We ran GGA-PBE on Cs2CdGeS4 (C2) and found that its formation energy per atom is -0.89 eV atom⁻¹.
We ran optB86b-vdW on PdSe6Br2 (P-1) and found that its formation energy per atom is -0.12 eV atom⁻¹.
We ran r²SCAN on CsNaFe2O4 (P21) and found that its formation energy per atom is -1.74 eV atom⁻¹.
We ran r²SCAN+U on wolframite indium tantalate (P2/c) and found that its formation energy per atom is -2.73 eV atom⁻¹.
We ran r²SCAN+rVV10 on YbCN2 (R-3m) and found that its formation energy per atom is -1.01 eV atom⁻¹.
When YPtGe (Pnma) is calculated with r²SCAN, the formation energy per atom is -1.23 eV atom⁻¹.
When SrMgN2 (P63/mmc) is calculated with r²SCAN, the formation energy per atom is -0.45 eV atom⁻¹.
When Na2AlBO4 (Pc) is calculated with r²SCAN, the formation energy per atom is -2.57 eV atom⁻¹.